DFT results

Formula  Space group  Case  Functional  Remark  Lowest phonon scattering resonance frequency (sharp or broad) from phase-shift analysis [THz]
α-Al2O3  R-3c  Mn on Al's site, charge -1, 5 unpaired electrons  PBEsol (partly with r2SCAN force constants) + T-matrix  not checked against measurements; the defect's scattering is probably a little low; a charged defect's resonance can depend on the cell's size; leaves out scattering by the defect's spin or reorientation  4.9
4H-carborundum  P63mc, #186  Cl dopant on a C site (ClC), 4H polytype, hexagonal (h) C site, charge +3  PBEsol (partly with r2SCAN force constants) + T-matrix  not checked against measurements; the defect's scattering is probably a little low; a charged defect's resonance can depend on the cell's size; from a small supercell, whose images affect the defect strongly  6.5